cubic hafnium(III) nitride in Fm-3m, suspended 0.76 nm diameter [100]-oriented nanowire, 18 atoms/cell, cell formula Hf9N9, 300 K, I ∥ wire axis / PBEsol on rescaled r²SCAN geometries (remark: not checked against measurements) / ballistic conductance: 6.44 G₀ / area-normalized ballistic conductance: 1.10 ×10¹⁵ S/m² / ballistic conductance per area normalized to the bulk value: 1.02 / bulk-normalized conductivity (CRTA, same τ as bulk): 0.819
stepped Si(001)-(2×1) with rebonded SB steps, H-terminated except at the reaction site, reaction BH3(g) → BH2* + H* (dissociative adsorption) at two neighbouring rebonded atoms at a step's foot (bare Ge and bare Ge), 4.73 nm² surface cell / RPBE//r²SCAN+rVV10 (remark: r2SCAN+rVV10 missed its lab check on barriers; a higher saddle may lie on the way; the saddle covers only a later part of the step; the saddle covers only part of the step) / reverse reaction barrier: 0.37 eV
the reaction NiCl* → Ni* + Cl* on Si-terminated NiSi2(111) precovered with 15.6 Ni per nm², 1.15 nm² cell / RPBE//rev-vdW-DF2 (remark: this method puts whole depositions too far uphill) / ΔE_rxn (species adsorbed separately): 0.68 eV
Mn substituting for Sc at the coincidence interface of Al3Sc(111) with Ru(0001), one solute atom per 0.87 nm², matched at 3:13 surface cells, rotated by 16.1°, Ru strained by 2.7% and 2.7% / PBEsol (remark: the same calculation in r2SCAN missed its lab check; an idealized interface, with no sites tried inside the Ru; the conductor would break within itself first) / Rice-Wang change in work of separation per solute atom, solute on the Ru fracture surface (negative if embrittling): 1.88 eV
4H-carborundum, O_i-B_Si, 4H polytype, charge 0, C1 but nearly Cs symmetry, local vibrational mode: the highest of 3, shared by the defect's O and B / RPBE at r²SCAN's lattice / harmonic vibrational frequency: 1189 1/cm
chd adsorbed on Ir(111) precovered with 1.9 (Cp) per nm², 1.61 nm² cell, chd: 1,3-cyclohexadiene / rev-vdW-DF2 (remark: the layer has a lower arrangement that the search missed) / nearest surface Ir distance from adsorbate C: 2.14 Å / maximum C–C bond distance in the adsorbate: 1.53 Å
rutile titanium(IV) oxide, Fe_Ti, spin-polarized, total moment 5 μB at charge state -1 and 4 μB at charge state -2 / r2SCAN (remark: depends on the cell's size; such energies were too low in their lab check) / E_abs for electron photoemission to the conduction band from q = -2 (vertical): 0.85 eV
gaseous Y(SH)3, name: tris(sulfanyl)yttrium / G0W0@ωB97X-D3(BJ)//ωB97X-D3(BJ) (remark: not checked against measurements) / binding energy of occupied level 1, counted from the highest, with levels of like energy grouped: 10.0 eV / binding energy of occupied level 2, counted from the highest, with levels of like energy grouped: 10.3 eV / binding energy of occupied level 3, counted from the highest, with levels of like energy grouped: 11.0 eV / binding energy of occupied level 4, counted from the highest, with levels of like energy grouped: 13.9 eV / binding energy of occupied level 5, counted from the highest, with levels of like energy grouped: 21.6 eV / binding energy of occupied level 6, counted from the highest, with levels of like energy grouped: 33.3 eV
near-interface arsenic vacancy in the HfO2/In-terminated InAs(001) stack, 5.0 Å from interface 1 toward the InAs bulk, top cation-terminated (001) InAs/HfO2 boundary, bonds to 4 In / HSE06 (remark: one site in one model) / spin-only total magnetic moment of the supercell, charge state -1: 0.00 μB / minimum indium–indium separation across the vacancy in the -1 charge state: 3.07 Å
aluminium nitride, W_Al, charge state +1, S = 1, approximately C_3v symmetry / r²SCAN on HSE06 geometries / total aluminum spin population: 0.16 electrons / total nitrogen spin population: 0.42 electrons / total tungsten spin population: 1.42 electrons
ZrO2 (T phase, P42/nmc symmetry), pinned to the (011) surface mesh of the polar phase at +2% biaxial strain, own lowest-energy film orientation / LDA (remark: the same calculation in r2SCAN+rVV10 missed its lab check) / total energy difference with respect to the Pca2_1 ferroelectric film: 40.4 meV per formula unit
Ga-for-Nb substitution in amorphous NbN, site-averaged / RPBE on r²SCAN geometries (remark: not checked against measurements; a learned potential made the glass; some hops end in hardly any well; some hops differ from the host atom's; only 2 sites gave a value; sites were chosen for an easy hop of the host's atom) / excess activation energy of vacancy-mediated hopping over Nb's own (hop barrier difference less vacancy binding): -1.27 eV